Simulation summary

Q: What does DFT-LDA give for the (100) facet of TaIrSi$_{2}$ (space group Pmn2$_{1}$, orthorhombic) (6.2 Å thick film)?
A: The density of states within about 0.2 eV of the Fermi energy is 0.648 states/eV per atom.

Q: What does optB88-vdW give for RhSn (space group P2$_{1}$3, cubic) (remark: doubtful)?
A: The density of states within about 0.2 eV of the Fermi energy is 0.229 states/eV per atom.

Task: estimate the PBE+D3(BJ) result for a free-standing 2D crystal of 1T-TiSe$_{2}$ (3L).
Answer: density of states within about 0.2 eV of the Fermi energy 0.296 states/eV per atom

Task: estimate the DFT (PBEsol) result for the (001) facet of B20 MnSi (space group P2$_{1}$3, cubic) (9.0 Å thick film).
Answer: density of states within about 0.2 eV of the Fermi energy 0.572 states/eV per atom, degree of spin polarisation around E$_{F}$ -36.07 % and maximum site-projected spin moment 2.634 μ_B

Q: What does DFT (PBE) give for the (10-10) surface of 1T-RhTe2 (space group P-3m1) (10.2 Å film) (remark: doubtful)?
A: The density of states within about 0.2 eV of the Fermi energy is 0.461 states/eV per atom.

Q: What does optB88-vdW give for the (10$\bar{1}$0) facet of Ti$_{2}$HfCN$_{2}$ (space group P$\bar{3}$m1, trigonal) (10.7 Å thick film)?
A: The density of states within about 0.2 eV of the Fermi energy is 0.378 states/eV per atom.

Task: estimate the LDA (VWN) result for the (11-20) surface of ReRu (space group R-3m) (5.4 Å film).
Answer: density of states within about 0.2 eV of the Fermi energy 0.870 states/eV per atom

Q: What does PBE+D3(BJ) give for a free-standing 2D crystal of SnNbVS$_{6}$ (space group Cm, monoclinic) (layer count 1)?
A: The density of states within about 0.2 eV of the Fermi energy is 0.406 states/eV per atom, the degree of spin polarisation around E$_{F}$ is 23.95 % and the maximum site-projected spin moment is 0.868 μ_B.

Q: What does DFT (PBEsol) give for the (311) facet of Al (8.5 Å thick film)?
A: The density of states within about 0.2 eV of the Fermi energy is 0.454 states/eV per atom.

Task: estimate the DFT (PBEsol) result for the (010) surface of SrCuFeO₃ (strontium copper iron oxide) (space group Amm2, orthorhombic) (t_film = 5.9 Å).
Answer: density of states within about 0.2 eV of the Fermi energy 0.433 states/eV per atom, degree of spin polarisation around E$_{F}$ -51.46 % and maximum site-projected spin moment 2.661 μ_B

Q: What does revPBE give for the (100) facet of ordered W$_{0.6}$Mo$_{0.4}$ (space group C2/m, monoclinic) (12.8 Å thick film)?
A: The density of states within about 0.2 eV of the Fermi energy is 0.729 states/eV per atom.

Q: What does DFT (PBE) give for the (110) surface of HfZrC2 (space group P4/mmm) (7.0 Å film)?
A: The density of states within about 0.2 eV of the Fermi energy is 0.164 states/eV per atom.

Q: What does SCC-DFTB (tight binding) give for 4H-Ag?
A: The density of states within about 0.2 eV of the Fermi energy is 0.347 states/eV per atom and the ⟨v$_{F}$⟩ is 11.40 10⁵ m/s.

Task: estimate the DFT-LDA result for a (10$\bar{1}$0) thin film of NbN (≈8 Å thick, Nb → Zr substitution at the outermost Nb sites).
Answer: density of states within about 0.2 eV of the Fermi energy 0.429 states/eV per atom

Q: What does r2SCAN meta-GGA give for the (10$\bar{1}$0) facet of W$_{2}$Ta (space group P$\bar{3}$m1, trigonal) (11.8 Å thick film)?
A: The density of states within about 0.2 eV of the Fermi energy is 0.641 states/eV per atom.

Task: estimate the DFT (PBE) result for Ta₂WCN₂(010) (space group Amm2, orthorhombic) (t_film = 18.4 Å).
Answer: density of states within about 0.2 eV of the Fermi energy 0.340 states/eV per atom